Calculated properties

[RPBE on rescaled r2SCAN geometries] tantalum metal [Im-3m], self-supporting film (orientation (100), thickness 0.5 nm), 3 atomic layers, 300 K, current along [011] (remark: not checked against measurements): ballistic conductance per unit width = 6.91 G₀/nm, ballistic conductance per unit area = 1.07 ×10¹⁵ S/m², per-area ballistic conductance ratio (G/A)/(G/A)_bulk = 0.635, conductivity relative to bulk at the same constant relaxation time = 0.582
[r2SCAN + transition-state theory with r2SCAN vibrations] AlRe₂ [I4/mmm], Al self-interstitial (remark: this method missed its lab check on diffusion in compounds; a lower path may exist): log₁₀(D_d / cm² s⁻¹) of the defect itself at 300 °C, perpendicular to the c axis = -4.7